Cl substituting for O (3-fold site) in Ba2LaNbO6 (C2/m) (1 in 18) was studied in GGA-PBEsol, where its substitution energy equals 3.14 eV.
A Ga atom occupying a Si lattice site in zinc silicon nitride (R3m) (-1.6% biaxial strain in the (0001) plane (indexed on the ordered cell), 1 in 7) was studied in PET-MAD-S 1.6 (machine-learned potential), where its substitution energy equals 1.30 eV.
Within vdW-DF-cx, a Be atom occupying a Cu lattice site in MgCuAs (magnesium copper arsenide) (P4/nmm) (1 of 8 replaced) (remark: doubtful: it includes the strain energy of another functional's geometry) is found to have a substitution energy of 0.84 eV.
Within r²SCAN, an Ag atom occupying an Ir lattice site (site 2 of 2) in intermetallic PaIr$_{3}$ (P4/mmm) (+2.4% (001) epitaxial strain, dopant fraction 1/24) (remark: doubtful) is found to have a substitution energy of 1.39 eV.